Calculated properties

Rh2Sn deposited on SiGe(110) by r²SCAN with HSE06 band edges (remark: this method failed its lab check) => electron barrier 0.57 eV, hole barrier 0.47 eV
VPd3 deposited on AlN(0001) by r²SCAN with HSE06 band edges (remark: this method failed its lab check) => electron barrier 2.99 eV, hole barrier 2.62 eV